First-principles data

Task: estimate the MACE-MPA-0 (machine-learned potential) result for a neutral Se monovacancy (site 4 of 5) in Be2Zn3Se5 in R3m, rhombohedral (40-atom host supercell, chemical potentials taken from the elemental phases).
Answer: formation energy 4.72 eV

Task: estimate the r²SCAN result for Na3Ba3SbBi2 in P-62m, hexagonal.
Answer: V/N 36.9 Å3/atom

Task: estimate the WC result for ScAu5 (10-10) in P-62m, hexagonal (thickness t = 4.3 Å) (remark: doubtful).
Answer: near-Fermi-level density of states (DOS, window half-width ≈ 0.2 eV) 0.603 states/eV per atom

Task: estimate the PBEsol result for CePd2Al3In5 in Cm, monoclinic.
Answer: calculated energy band gap 0.00 eV

Task: estimate the TM result for Hf2TiCu4Si4 in C2/m, monoclinic.
Answer: near-Fermi-level density of states (DOS, window half-width ≈ 0.4 eV) 0.431 states/eV per atom

Task: estimate the HISS result for a neutral Y monovacancy in Y2Ni3Cu in P63/mmc, hexagonal (36-atom simulation cell).
Answer: near-Fermi-level density of states (DOS, window half-width ≈ 0.4 eV) 0.350 states/eV per atom

Q: What does PBEsol give for Sn substituting for Al (next to 4 As) in InAl3As3Sb in Pm (1 in 12)?
A: The ΔE_sub is 1.42 eV.

Q: What does vdW-DF-cx give for Rh16Al15Sb in Fm-3m, cubic?
A: The near-Fermi-level density of states (DOS, window half-width ≈ 0.4 eV) is 0.477 states/eV per atom.

Task: estimate the HSE06 result for TaNiGe (100) in Pnma, orthorhombic (thickness t = 6.2 Å).
Answer: calculated energy band gap 0.00 eV

Q: What does HSE06 give for a neutral H monovacancy (6-fold site) in a sheet of LaH2Cl (72-atom simulation cell)?
A: The ionization potential is 5.00 eV.

Task: estimate the TPSS result for Ni2AsPO8 in Imm2, orthorhombic (remark: doubtful: it includes the strain energy of another functional's geometry).
Answer: formation energy from the elements -1.15 eV/atom

Q: What does r²SCAN give for Hf substituting for Ta in TaAu5 in Amm2 (1 in 6)?
A: The lattice parameter a is 4.828 Å, the unit-cell parameter b is 2.870 Å, the cell length c is 15.21 Å, the ⟨dNN⟩ (dopant site, 12-fold coordination) is 2.923 Å and the volumetric strain based on volume per atom is 0.588 %.

Q: What does WC give for InGaTe3 (100) in C2, monoclinic (thickness t = 6.4 Å)?
A: The ionization potential is 5.21 eV.

Q: What does LDA give for Co3NiMn4 in Im-3m, cubic (remark: doubtful: it includes the strain energy of another functional's geometry)?
A: The enthalpy of mixing ΔH_mix from the Pm-3m end members NiMn and CoMn is 15.28 meV atom⁻¹.

Task: estimate the HISS result for the (001) surface of Ti5TaRu6 in Immm (6.5 Å film) (remark: doubtful).
Answer: near-Fermi-level density of states (DOS, window half-width ≈ 0.2 eV) 0.508 states/eV per atom

Q: What does PBEsol give for ZrAgAl in P-6m2, hexagonal?
A: The calculated energy band gap is 0.00 eV.